Calculated properties

Compound; Space group; System; Functional; Calculated E_gap [eV]
Cd3ZnTe4; Pm; -; HSE06; 1.63
Ge2BiGaTe5; Cm; -; r²SCAN0; 1.32
Na₂Al₂S₃Se; C2; -; MGGAC; 4.83
BaCa₃S₄; P4/mmm; -; HSE06; 3.17
InAlPAs; R3m; biaxially strained by +1% in the (0001) plane; HSE06; 1.99
SrCaAl₂Si₂O₈F₂; C2; biaxially strained by -0.75% in the (010) plane; HSE06; 7.23
InSnF₅; Immm; -; HSE06; 3.09
Mg₂YSi₂; P4/mmm; biaxially strained by +0.8% in the (001) plane; SCAN; 0.00